Calculated properties

We ran GGA-PBEsol on Ga at the Ge position (Ga(Ge)) in cubic Cr3Ge (Pm-3n, cubic) (dopant: Ga, 12.5%) and found that its DOS near EF (about ±0.4 eV) is 0.735 states/eV per atom.

We ran GGA-PBEsol on Sb at the Ir position (Sb(Ir)) in tetragonal Cs2IrCl4Br2 (I4/mmm, tetragonal) (substitution level 1/4) and found that its DOS near EF (about ±0.4 eV) is 0.591 states/eV per atom, its spin polarization near the Fermi level is -19.68 %, its total spin moment ms of the cell is 2.01 μB and its maximum site-projected spin moment is 0.415 μB.

We ran HSE on neutral interstitial H (H(i)) in tetragonal Nb5Ge2Sb (I4/mcm, tetragonal) (calculated in a cell of 32 atoms) and found that its DOS near EF (about ±0.4 eV) is 0.449 states/eV per atom.

When Ga at the Al position (Ga(Al)) (3-fold site) in hexagonal Ba2Sr3Al5Sn (P-6m2, hexagonal) (substitution level 1/20) is calculated with GGA-PBEsol (remark: doubtful), the DOS near EF (about ±0.4 eV) is 0.416 states/eV per atom.

We ran GGA-PBEsol on D022 titanium trialuminide and found that its DOS near EF (about ±0.4 eV) is 0.450 states/eV per atom.

We ran GGA-PBEsol on Al substituting for Ga (site 2 of 2) in PuGa3 (R-3m) (1 in 24) and found that its DOS near EF (about ±0.4 eV) is 1.241 states/eV per atom, its total spin moment ms of the cell is 0.012 μB and its maximum site-projected spin moment is 4.870 μB.

When Ir4Co (C2/m) is calculated with r2SCAN+rVV10, the DOS near EF (about ±0.4 eV) is 0.904 states/eV per atom, the spin polarization near the Fermi level is -12.05 % and the maximum site-projected spin moment is 1.984 μB.

When Sb substituting for Se in CuGePSe (R3m) (1 in 13) is calculated with LDA, the DOS near EF (about ±0.4 eV) is 0.249 states/eV per atom.

We ran r²SCAN on monoclinic Rh8Pt3 (C2/m, monoclinic) and found that its DOS near EF (about ±0.4 eV) is 1.466 states/eV per atom.

When In substituting for Sn in Ag2CuSnS4 (I-4) (1 in 4) is calculated with HSE, the DOS near EF (about ±0.4 eV) is 0.521 states/eV per atom.

When Ga substituting for Zn in ZnC (P63/mmc) (6.25% Ga) is calculated with HSE06+D3(BJ), the DOS near EF (about ±0.4 eV) is 0.119 states/eV per atom.

When monoclinic RhPt2In4 (C2/m, monoclinic) is calculated with r²SCAN, the DOS near EF (about ±0.4 eV) is 0.453 states/eV per atom.